{"compound": "Si(001)-(2×1):H surface", "system": "band of the bend of SiH bonded to B and two Si (mixed with the wag of BH2 bonded to two Si; the lower in wavenumber of 2 such; one mode per cell) at the reacting site after the step BH3(g) + H* → BH2* + H2(g) (at a surface Si atom), cell area 2.4 nm²", "method": "r2SCAN+rVV10", "remark": "not checked against measurements; this method's intensities are noisy on Si and Ge, and weak ones by twofold or more; the product may have lower forms", "I_IR per cell (E ⊥ surface) [km/mol]": 0.5}
{"compound": "hydroxyl-covered (0001) face of alpha-Al2O3 with 15.3 bridged OH groups/nm²", "system": "band of the bend of OH bonded to two Al (the 2nd highest in wavenumber of 3 such; one mode per cell) at the reacting site before the step O-H* + MoOCl4 → O-MoOCl3* + HCl, cell area 1.4 nm²", "method": "PBEsol", "remark": "not checked against measurements; less sure, as it couples to atoms that were held", "I_IR per cell (E ⊥ surface) [km/mol]": 0.1}